First-principles data

[r2SCAN with semicore states] a-InGaZnO4 (cooling rate 3 K/ps), In atom (bonded to 5 O at 2.06 to 2.30 Å), undefected host, quenched structure no. 2 (remark: such values missed their lab check, which had only other elements; a learned potential made the glass): quadrupole coupling C_Q of ¹¹⁵In = -292 MHz
[r²SCAN] amorphous In2O3, In atom (bonded to 6 O; 2.52 Å from the defect) at interstitial H (charge +1; as a hydroxyl; nearest metals In at 2.5 Å, In at 2.5 Å, In at 2.6 Å, In at 2.7 Å and In at 2.8 Å) (remark: such values missed their lab check, which had only other elements; a learned potential made the glass): quadrupole coupling C_Q of ¹¹⁵In = 124 MHz, field-gradient asymmetry η = 0.65